Calculated properties

| crystal | space group | method | formation enthalpy [eV per atom] |
|---|---|---|---|
| La3Au2Ge2 | C2/m | r2SCAN | -0.90 |
| TlUS3 | Pm-3m | r2SCAN+rVV10 | -1.20 |
| UPu2N4 | Pbam | r2SCAN | -1.60 |
| YNi2RhB | P4/mmm | r2SCAN | -0.53 |
| NaGa4I5 | I4/m | r2SCAN+rVV10 | -0.51 |
| Ca3Co2Sn7 | Cmmm | r2SCAN | -0.33 |
| Li3RhF6 | R-3 | r2SCAN | -2.63 |
| Sc4Mn3Al16 | P4/mmm | r2SCAN | -0.33 |
| Mg4Ir2GaSi | P-6m2 | r2SCAN | -0.56 |
| EuMnCoGe2 | I-4m2 | r2SCAN | -0.48 |
| CaSiP2 | C2/c | r2SCAN | -0.80 |
| VGeAs | P4/nmm | r2SCAN | -0.28 |
| La21Fe8Sn7C12 | Fm-3m | r2SCAN | -0.50 |
| K3TlMn2Br8 | P-3m1 | r2SCAN+U+rVV10 | -1.42 |
| Hg2PdPuO6 | C2/m | r2SCAN | -1.29 |
| Ce2PuTaN6 | P21/c | r2SCAN | -1.41 |
| TiTa2W2Mo4 | C2/m | r2SCAN | -0.14 |
| CsTlCO3 | C2/m | r2SCAN | -1.56 |
| Fr3Mn2Br8 | R-3m | r2SCAN+U+rVV10 | -1.48 |
| C17H17BrO5 | P21 | r2SCAN+rVV10 | -0.27 |
| Y4FeAl | C2/m | r2SCAN | -0.08 |
| Pd3PtSn | Pnma | r2SCAN | -0.39 |
| Ti6Pt5Zn | C2/m | r2SCAN | -0.87 |
| KLaFeAmO6 | F-43m | r2SCAN+U | -2.56 |